crystal & space group & system & theory & remark & result \\
\hline
Co$_{6}$Ti$_{5}$Sc & #71 & neutral antisite scandium on the cobalt sublattice (ScCo) (next to 6 Co, 1 Sc and 7 Ti), simulation box of 24 atoms & DFT (r2SCAN) & - & average displacement of first-nearest-neighbor atoms away from the defect site 0.053 angstrom; largest displacement magnitude among host-lattice atoms 0.123 angstrom \\
SnHgS & #11 & (0 1 0) slab, d$_{slab}$ = 9.9 Å & DFT (PBEsol) & - & average nearest-neighbor distance 2.661 angstrom; film thickness t from the outermost nuclear positions 7.901 angstrom; shortest interatomic distance d$_{min}$ 2.501 angstrom \\
germanium telluride & #166 & free-standing 2D crystal, 2 layers thick & hybrid DFT (HSE06) & - & calculated lowest direct band-gap energy E$_{dir}$ 0.664 eV \\
hexagonal ditantalum nitride & #162 & tungsten at the tantalum position (WTa), 1 out of 18 & DFT (r2SCAN) & - & cell length a 5.276 angstrom; cell length c 4.935 angstrom; mean distance between the dopant and its 3 nearest neighbours 2.132 angstrom; relative variation of the volume per atom -0.475 % \\
Pd$_{2}$LaSrAs$_{2}$ & #44 & - & optPBE-vdW & doubtful & mixing enthalpy with respect to P63/mmc LaPdAs and P63/mmc SrPdAs -7.981 meV per atom \\
ordered CaMg$_{0.5}$Zn$_{1.5}$ & #194 & - & DFT (PBEsol) & - & electronic DOS in a window of about ±0.4 eV centered on the Fermi energy 0.548 states/eV per atom \\
MgSc3Ru2 & P4/mmm & (110) surface, 6.8 Å film & HISS & - & calculated band gap 0.0 eV \\
Al$_{3}$Fe$_{4}$Si & #123 & (1 1 0) slab, d$_{slab}$ = 9.9 Å & MS0 & - & electronic DOS in a window of about ±0.2 eV centered on the Fermi energy 0.303 states/eV per atom; spin polarisation near the Fermi level -1.97 %; largest local spin magnetic moment μ$_{spin}$ 2.209 μ_B \\
CoTi$_{6}$Se$_{2}$ & #157 & neutral antisite cobalt on the titanium sublattice (CoTi) (12-fold site), supercell size: 27 atoms, reference: pure elements & PET-OMat-S (machine-learned potential) & - & formation energy E$_{f}$ 0.9 eV \\
calcium selenite & #14 & phosphorus at the oxygen position (PO) (site 2 of 3), 1 out of 24 & r2SCAN+rVV10 & - & total spin magnetic moment of the cell 1 μ_B; largest local spin magnetic moment μ$_{spin}$ 0.397 μ_B \\
BaMg4Ge2Si & P4/mmm & neutral Ge interstitial, 32-atom cell & r2SCAN+SOC & - & electronic DOS in a window of about ±0.4 eV centered on the Fermi energy 0.202 states/eV per atom \\
palladium silicide & #157 & lithium at the silicon position (LiSi) (site 2 of 2), 1 out of 9 & DFT (PBEsol) & - & electronic DOS in a window of about ±0.4 eV centered on the Fermi energy 0.320 states/eV per atom \\
PtNi$_{2}$IrSc$_{2}$ & #12 & - & SOGGA & - & electronic DOS in a window of about ±0.4 eV centered on the Fermi energy 0.876 states/eV per atom \\
CuCo$_{5}$ & #187 & (11-20) slab, d$_{slab}$ = 6.2 Å & DFT (r2SCAN) & - & vacuum work function 4.5 eV \\
CrTa$_{2}$ & #139 & antimony at the chromium position (SbCr), 1 out of 9 & OFR2 & doubtful: it includes the strain energy of another functional's geometry & substitution energy E$_{sub}$ 0.7 eV \\
rock-salt SnSe & Fm-3m & Ta substituting for Sn, 1 in 16 & hybrid DFT (HSE06) & doubtful: it includes the strain energy of another functional's geometry & substitution energy E$_{sub}$ 1.8 eV \\
InZnAgTe$_{3}$ & #8 & (0 1 0) slab, d$_{slab}$ = 8.9 Å & DFT (r2SCAN) & - & ionisation energy 5.3 eV \\
BiRh$_{6}$Mg$_{5}$ & #12 & - & AM05 & - & electronic DOS in a window of about ±0.4 eV centered on the Fermi energy 0.400 states/eV per atom \\
hafnium monosulfide & #109 & (1 1 0) slab, d$_{slab}$ = 11.9 Å & hybrid DFT (HSE06) & - & electron affinity χ 2.6 eV \\
Zn$_{2}$CdS$_{3}$ & #157 & (10-10) slab, d$_{slab}$ = 5.8 Å & SG4 & doubtful: it includes the strain energy of another functional's geometry & surface energy σ 0.4 J m-2 \\
Ni$_{3}$V & #194 & (0001) slab, d$_{slab}$ = 8.2 Å & vdW-DF-cx & - & electronic DOS in a window of about ±0.2 eV centered on the Fermi energy 0.912 states/eV per atom \\
Co$_{3}$Mo$_{2}$Si$_{4}$ & #44 & - & optPBE-vdW & - & electronic DOS in a window of about ±0.2 eV centered on the Fermi energy 0.794 states/eV per atom \\
hcp Au & P63/mmc & (11-20) surface, 4.3 Å film & hybrid DFT (HSE06) & doubtful & electronic DOS in a window of about ±0.2 eV centered on the Fermi energy 0.253 states/eV per atom \\
Co$_{2}$AlNb & #119 & - & MACE-MPA-0 (machine-learned potential) & - & mixing enthalpy with respect to I4/mmm NbAl$_{3}$ and I4/mmm NbCo$_{3}$ -31.29 meV per atom \\